Within r²SCAN, a neutral Cu-on-Pt antisite defect (CuPt) (4-fold site) in tetragonal barium platinum copper germanide Ba<sub>2</sub>Pt<sub>3</sub>CuGe<sub>4</sub> in P-4m2 (30-atom cell, μ<sub>i</sub> = μ<sub>i</sub>(pure element)) is found to have a formation enthalpy of 1.1 eV.
Within GAM, a (110)-oriented orthorhombic potassium lithium gallium arsenide K<sub>2</sub>LiGaAs<sub>2</sub> surface in Cmce (9.6 Å slab) (remark: doubtful: it includes the strain energy of another functional's geometry) is found to have a surface energy per unit area of 0.3 J/m2.
Within PBEsol, Sb on the Pb site (SbPb) in tetragonal cesium lead chromium chloride Cs<sub>2</sub>PbCrCl<sub>6</sub> in I4/m (1 of 4 replaced) is found to have a substitutional energy of 1.6 eV.
Within r2SCAN+D3(BJ), trigonal tin platinum selenide SnPt<sub>4</sub>Se<sub>10</sub> in P-3m1 is found to have an a-axis length of 3.745 Å and a c of 27.19 Å.
monoclinic strontium calcium magnesium oxide SrCa<sub>4</sub>MgO<sub>6</sub> in C2/m was studied in HSE06, where its calculated energy gap equals 5.4 eV.
Within HSE06, Nb on the Ta site (NbTa) in cubic TaNi<sub>3</sub> intermetallic in Pm-3n (1 of 8 replaced) is found to have an average DOS within approximately ±0.4 eV of the Fermi level of 0.519 states/eV per atom.
A neutral C interstitial in Sr2NiCuAs2 in P-6m2 (24-atom cell) was studied in LDA (remark: doubtful), where its average DOS within approximately ±0.4 eV of the Fermi level equals 0.369 states/eV per atom.
rhombohedral TlLaInCuCl<sub>6</sub> in R3 was studied in WC, where its hole effective mass m<sub>h</sub>* harmonically averaged over directions equals 1.771 m₀.
Within HSE12, the (100) face of tetragonal Zr<sub>4</sub>RhGa intermetallic in I422 (9.9 Å slab) is found to have an average DOS within approximately ±0.2 eV of the Fermi level of 0.536 states/eV per atom.
Within TM, the (0001) face of hexagonal PtCu<sub>3</sub> intermetallic in P6<sub>3</sub>/mmc (8.4 Å slab) is found to have an average DOS within approximately ±0.2 eV of the Fermi level of 0.389 states/eV per atom.
Within r²SCAN, the (11-20) face of rhombohedral GaAlBi<sub>2</sub> intermetallic in R3m (6.7 Å slab) is found to have an average DOS within approximately ±0.2 eV of the Fermi level of 0.073 states/eV per atom.
Within HSE12, monoclinic lanthanum iridium oxide La<sub>5</sub>Ir<sub>2</sub>O<sub>12</sub> in C2/m is found to have an average DOS within approximately ±0.4 eV of the Fermi level of 0.140 states/eV per atom.
The (11-20) surface of SrRuNiO6 in P312 (10.0 Å film) was studied in PBEsol, where its highest spin magnetic moment among all atomic sites equals 0.823 μ_B.
Within r2SCAN+D3(BJ), monoclinic hafnium tin sulfide HfSn<sub>3</sub>S<sub>8</sub> in Cm is found to have an a-axis length of 6.317 Å, a lattice constant b of 3.654 Å, a c of 23.77 Å, a calculated density of 4.789 g/cm³, an average nearest-neighbor distance of 2.558 Å and a Hf–neighbour distance averaged over the 6 closest atoms of 2.541 Å.
Within MACE-MPA-0 (machine-learned potential), monoclinic Pd<sub>7</sub>Cu<sub>5</sub> intermetallic in C2/m is found to have a formation enthalpy of -0.1 eV atom⁻¹.
Within HSE06, a (010)-oriented monoclinic cadmium mercury zinc sulfide Cd<sub>2</sub>HgZn<sub>2</sub>S<sub>5</sub> surface in Cm (6.0 Å slab) is found to have an ionization energy of 6.4 eV.